According to HSE06, a boron dopant on a silicon site (B_Si) in 3C-SiC (ground-state structure at each charge state q) (remark: not checked against measurements) has an E_f(strained) − E_f(unstrained) for q = -1 at EF = E_VBM, hydrostatic ΔV/V0 = -1.5% of -138 meV, an E_f(strained) − E_f(unstrained) for q = -1 at EF = E_VBM, hydrostatic ΔV/V0 = +1.5% of 132 meV, a strain-induced change in formation energy of the defect in charge state -1 with the Fermi level at the valence band maximum, most favourable orientation, (001) biaxial strain of -2% of -334 meV, a strain-induced change in formation energy of the defect in charge state -1 with the Fermi level at the valence band maximum, most favourable orientation, (001) biaxial strain of +2% of 79 meV, a formation enthalpy change of the defect in charge state -1 with uniaxial loading along [110] to -1% strain, preferred orientation, Fermi energy at the valence-band edge of -134 meV and a formation enthalpy change of the defect in charge state -1 with uniaxial loading along [110] to +1% strain, preferred orientation, Fermi energy at the valence-band edge of 21 meV.
At the HSE06 level, Sc on Hf's site in HfO2 (Pca21) (in its lowest form at each charge) (remark: not checked against measurements) shows an E_f(strained) − E_f(unstrained) for q = -1 at EF = E_VBM, hydrostatic ΔV/V0 = -1.5% of 19 meV, an E_f(strained) − E_f(unstrained) for q = -1 at EF = E_VBM, hydrostatic ΔV/V0 = +1.5% of -17 meV, a strain-induced shift in formation energy under -2% in-plane biaxial strain on (001), q = -1, EF = E_VBM of -24 meV, a strain-induced shift in formation energy under +2% in-plane biaxial strain on (001), q = -1, EF = E_VBM of -13 meV, a formation energy relative to the unstrained crystal at -1% strain under [100] uniaxial stress, charge -1, Fermi energy at the valence band edge of -22 meV and a formation energy relative to the unstrained crystal at +1% strain under [100] uniaxial stress, charge -1, Fermi energy at the valence band edge of 20 meV.
According to HSE06, a substitutional arsenic dopant (As_Si) in Si-I (ground-state structure at each charge state q) has an E_f(strained) − E_f(unstrained) for q = +1 at EF = E_VBM, hydrostatic ΔV/V0 = -1.5% of 22 meV, an E_f(strained) − E_f(unstrained) for q = +1 at EF = E_VBM, hydrostatic ΔV/V0 = +1.5% of -21 meV, a strain-induced shift in formation energy under -2% in-plane biaxial strain on (001), q = +1, EF = E_VBM of 130 meV, a strain-induced shift in formation energy under +2% in-plane biaxial strain on (001), q = +1, EF = E_VBM of 131 meV, a formation energy relative to the unstrained crystal at -1% strain under [110] uniaxial stress, charge +1, Fermi energy at the valence band edge of 82 meV and a formation energy relative to the unstrained crystal at +1% strain under [110] uniaxial stress, charge +1, Fermi energy at the valence band edge of 31 meV.
According to HSE06, the complex formed by interstitial fluorine and a hafnium dopant on an indium site (F_i–Hf_In) in InGaZnO4 (P2/m) (cation-ordered structure, lowest-energy configuration for each charge state) (remark: not checked against measurements) has a change in defect formation energy at -1.5% volumetric strain under hydrostatic deformation, charge state 0 of 43 meV, a change in defect formation energy at +1.5% volumetric strain under hydrostatic deformation, charge state 0 of -45 meV, a change in defect formation energy at -2% biaxial strain in the (001) plane for charge state 0 of 202 meV, a change in defect formation energy at +2% biaxial strain in the (001) plane for charge state 0 of -233 meV, a change in defect formation energy at -1% strain under uniaxial stress along [100], charge state 0 of 43 meV and a change in defect formation energy at +1% strain under uniaxial stress along [100], charge state 0 of -40 meV.